Calculated properties

Within PBEsol on HSE06 geometries, the point defect $\mathrm{P_{O}}$ in quartz (SiO$_2$) (No. 154) (charge 0, spin 1/2, about C1 symmetry, nucleus: P with 2 Si at 2.16 to 2.17 Å, part of the defect and with the most spin) is found to have an integrated spin magnetization in the atom's Voronoi volume of 0.753 electrons.